amorphous InGaZnO4 of low density (5.24 g/cm³), 13 O atoms (those within 4 Å of the defect) at interstitial H (charge -1; as H on metal; nearest metals Ga at 1.6 Å, In at 2.7 Å, Ga at 2.7 Å, Ga at 2.9 Å and Zn at 2.9 Å) by DFT (r2SCAN) (remark: not checked against measurements; a learned potential made the glass; usually not the lowest form at this charge; without the cell's charged background, about 0.2 eV higher per unit of positive charge) → average defect-induced change in the initial-state O 1s binding energy of the same atoms -0.19 eV